{"compound": "KGaSe2", "space_group": "I-42d, no. 122", "method": "PET-OMAD-S (machine-learned potential)", "wavenumber of the lowest-lying optical phonon at the Brillouin zone centre (negative if imaginary) [cm^-1]": 42.72}
{"compound": "Mg2CdHg3O6", "space_group": "C2/m, no. 12", "method": "MACE-MPA-0 (machine-learned potential)", "wavenumber of the lowest-lying optical phonon at the Brillouin zone centre (negative if imaginary) [cm^-1]": 64.40}
{"compound": "BaLaNiSbO6", "space_group": "Cm, no. 8", "method": "CHGNet 0.3.0 (machine-learned potential)", "wavenumber of the lowest-lying optical phonon at the Brillouin zone centre (negative if imaginary) [cm^-1]": 62.93}
{"compound": "TiSSe", "system": "sheet, +1% uniaxial strain in its plane, at right angles to a shortest lattice vector", "method": "DFT (PBEsol)", "wavenumber of the lowest-lying optical phonon at the Brillouin zone centre (negative if imaginary) [cm^-1]": 140.0}
{"compound": "CS2", "space_group": "Cmce", "system": "at 1 GPa", "method": "PET-OMAD-S+D3(BJ) (machine-learned potential)", "remark": "doubtful: it relaxed to a cell whose proportions differ from the given one's by over 8%", "wavenumber of the lowest-lying optical phonon at the Brillouin zone centre (negative if imaginary) [cm^-1]": 52.07}
{"compound": "IrMo4Al5", "space_group": "P4/mmm, no. 123", "method": "PET-OMat-S (machine-learned potential)", "wavenumber of the lowest-lying optical phonon at the Brillouin zone centre (negative if imaginary) [cm^-1]": 50.76}
{"compound": "HfAuB4", "space_group": "P6/mmm, no. 191", "method": "DFT (PBEsol)", "wavenumber of the lowest-lying optical phonon at the Brillouin zone centre (negative if imaginary) [cm^-1]": -94.21}
{"compound": "Mn2SnAl", "space_group": "P4/mmm, no. 123", "method": "MACE-MPA-0 (machine-learned potential)", "wavenumber of the lowest-lying optical phonon at the Brillouin zone centre (negative if imaginary) [cm^-1]": 121.5}
{"compound": "VCu3", "space_group": "Pmmn, no. 59", "method": "PET-OMat-S (machine-learned potential)", "wavenumber of the lowest-lying optical phonon at the Brillouin zone centre (negative if imaginary) [cm^-1]": 70.59}
{"compound": "NbNi2Si", "space_group": "Fm-3m", "method": "DFT (PBEsol)", "wavenumber of the lowest-lying optical phonon at the Brillouin zone centre (negative if imaginary) [cm^-1]": 126.6, "193 nm refractive index": 1.750}
{"compound": "Hf2WV2Se10", "space_group": "P-3m1, no. 164", "method": "rVV10", "wavenumber of the lowest-lying optical phonon at the Brillouin zone centre (negative if imaginary) [cm^-1]": 14.82}
{"compound": "ScPtAu2", "space_group": "P4/mmm, no. 123", "method": "DFT (PBEsol)", "wavenumber of the lowest-lying optical phonon at the Brillouin zone centre (negative if imaginary) [cm^-1]": 82.77}
{"compound": "Rb2AuCuSe2", "space_group": "C2/m, no. 12", "method": "DFT (r2SCAN)", "wavenumber of the lowest-lying optical phonon at the Brillouin zone centre (negative if imaginary) [cm^-1]": 25.71}
{"compound": "CdTlSbS", "space_group": "R3m", "method": "BLYP", "wavenumber of the lowest-lying optical phonon at the Brillouin zone centre (negative if imaginary) [cm^-1]": 31.75}
{"compound": "Sr3Al2SnGe", "space_group": "Imm2, no. 44", "method": "PET-OMat-S (machine-learned potential)", "wavenumber of the lowest-lying optical phonon at the Brillouin zone centre (negative if imaginary) [cm^-1]": 54.17}
{"compound": "NaAlSTe", "space_group": "I2_12_12_1, no. 24", "method": "PET-OMat-S (machine-learned potential)", "wavenumber of the lowest-lying optical phonon at the Brillouin zone centre (negative if imaginary) [cm^-1]": 67.24}
{"compound": "V9Mo4", "space_group": "R-3m, no. 166", "method": "DFT (PBEsol)", "wavenumber of the lowest-lying optical phonon at the Brillouin zone centre (negative if imaginary) [cm^-1]": 87.27}
{"compound": "Ru4Cu2NiAl7", "space_group": "C2/m, no. 12", "method": "DFT (PBEsol)", "wavenumber of the lowest-lying optical phonon at the Brillouin zone centre (negative if imaginary) [cm^-1]": 129.4}
{"compound": "ZnIn2GeAs4", "space_group": "I-42m, no. 121", "method": "DFT (PBEsol)", "wavenumber of the lowest-lying optical phonon at the Brillouin zone centre (negative if imaginary) [cm^-1]": 55.75}
{"compound": "HfSn4S4Se6", "space_group": "P3m1, no. 156", "method": "PET-OMat-S+D3(BJ) (machine-learned potential)", "wavenumber of the lowest-lying optical phonon at the Brillouin zone centre (negative if imaginary) [cm^-1]": 12.94}
{"compound": "Pb5CdSe3S3", "space_group": "P4/mmm, no. 123", "method": "DFT (LDA)", "wavenumber of the lowest-lying optical phonon at the Brillouin zone centre (negative if imaginary) [cm^-1]": 19.74}
{"compound": "C6H4S4", "space_group": "P-1", "system": "at 1 GPa", "method": "rVV10", "wavenumber of the lowest-lying optical phonon at the Brillouin zone centre (negative if imaginary) [cm^-1]": 29.99}
{"compound": "Ga3SbAs2", "space_group": "I-4m2, no. 119", "method": "PBEsol+D3", "wavenumber of the lowest-lying optical phonon at the Brillouin zone centre (negative if imaginary) [cm^-1]": 55.37}
{"compound": "TiTa4Mo", "space_group": "F-43m, no. 216", "method": "DFT (PBEsol)", "wavenumber of the lowest-lying optical phonon at the Brillouin zone centre (negative if imaginary) [cm^-1]": 67.45}